{"formula": "HCOOH(ads) → COOH(ads) + H(ads) on Ru(10-15) with 2.2 nm⁻² of preadsorbed trimethylenemethane", "case": "1.35 nm² cell, tmm: trimethylenemethane", "xc": "rev-vdW-DF2", "remark": "this method missed its lab check on clean surfaces' barriers; the layer rearranges into a lower form than its reference; the layer has a lower arrangement that the search missed; the barrier may be too high, as the path starts above the reactants' lowest state; counts from the reactant's rearranged layer; the top may be too high, as its layer is in a higher form than the reactant's; the search may have missed a lower arrangement of the layer", "reverse barrier referenced to the products adsorbed separately [eV]": 1.06}